DFT results

According to transition-state theory on ωB97M-V//r2SCAN+rVV10, H2 adsorbed on a-HfO2 (6.7 OH nm⁻²) bearing Ru(chd)(CO)2* from Ru(chd)(CO)3 → Ru(chd)(CO)2* + CO (surface cell area 1.19 nm²) (remark: not checked against measurements; one patch of a glass that a learned potential made) has an Arrhenius desorption activation energy of the intact molecule at 250 °C of 0.02 eV, a log10 of the rate coefficient for molecular desorption in s⁻¹ at 150 °C of 12.8, a log10 of the rate coefficient for molecular desorption in s⁻¹ at 250 °C of 12.9, a log10 of the rate coefficient for molecular desorption in s⁻¹ at 350 °C of 12.9 and a log10 of the rate coefficient for molecular desorption in s⁻¹ at 450 °C of 12.9.
According to r2SCAN+rVV10, the reaction HfCl4 → HfCl3* + Cl* at a full inhibitor layer of 1-hexene (bound by BuCHCH2 → C6H11* + ½ H2; 2.7 per nm²) on pristine Cu(111) (surface cell area 1.48 nm²) (remark: not checked against measurements; the inhibitors move aside, over an unknown barrier; the top may be a constrained point on the way into the layer) has an energy of the transition state with respect to the separated reactants of -0.82 eV and an increase in TS energy caused by the inhibitor, relative to the uninhibited surface, each at its best site of 0.29 eV.
According to r2SCAN+rVV10, MoCl5 adsorbed on a full inhibitor layer of benzenethiol (bound by PhSH → C6H5S* + ½ H2; 2.0 per nm²) on pristine W(110) (surface cell area 1.48 nm²) (remark: the inhibitors move aside, over an unknown barrier) has a d(Cl_ads–W_surf), shortest of 2.49 Å, a d(Mo_ads–W_surf), shortest of 2.51 Å, an elevation of the precursor's Mo above the highest non-hydrogen atom of the undisturbed layer of 0.1 Å and a Bader net charge of the adsorbate of -1.83 e.
According to optB88-vdW//r2SCAN+rVV10, the reaction [C8H17O3P]H* + MoO2Cl2 → [C8H17O3P]MoO2Cl* + HCl at a full inhibitor layer of octylphosphonic acid (bound by OctPO3H2 + OH* → PC8H18O3* + H2O; 4.1 per nm²) on amorphous SiO2 surface bearing 4.1 OH groups per nm² (surface cell area 1.45 nm²) (remark: not checked against measurements; a chelated product may be lower; one patch of a glass that a learned potential made; the slab has a lower form) has a reaction energy from the separated reactants to the adsorbed products of 0.12 eV.
At the transition-state theory on optB88-vdW//r2SCAN+rVV10 level, the reaction TiBr4 → TiBr3* + Br* at a full inhibitor layer of (dimethylamino)trimethylsilane (bound by SiMe3(NMe2) → SiC5H14N* + ½ H2; 1.9 per nm²) on pristine Ru(0001) (1.57 nm² surface unit cell, gas-phase pressure of 10 Pa) (remark: not checked against measurements; from a constrained structure, not a true saddle; the inhibitors move aside, over an unknown barrier; the top may be a constrained point on the way into the layer; with estimated vibrations) shows a log10 of the rate constant of the reverse reaction in s⁻¹ at 400 °C of -1.0.
According to rev-vdW-DF2//r2SCAN+rVV10, an inhibitor layer of 1-hexene (bound by BuCHCH2 → C6H11* + ½ H2) on bare TiN(100) (1.78 nm² cell) (remark: r2SCAN+rVV10 missed its lab check on layers' densities and losses; its electronic state is in doubt; the full layer is unfavourable at 200 °C and 100 Pa; this layer may not form) has a θ_sat, until sites run out or further molecules gain over 0.5 eV less than the first of 3.4 molecules per nm².